* bulk tetragonal (P42/nmc) ZrO2, clamped to the polar phase's lattice in its (100) plane, pseudocubic indices, fourfold axis in the plane along the polar phase's long axis: LDA on r²SCAN+rVV10 geometries (remark: not checked against measurements) energy relative to the polar phase at that lattice 33 meV per formula unit